InWO (space group P1̄, No. 2) | r²SCAN | mean atomic volume: 18 A^3/atom